First-principles data

tetragonal MgYGe in I4/mmm; AM05; lowest optical-branch frequency at the BZ center (negative for an imaginary mode) 97.13 cm^-1
cubic NbFe2In in Fm-3m; PET-OMat-S (machine-learned potential); lowest optical-branch frequency at the BZ center (negative for an imaginary mode) 178.9 cm^-1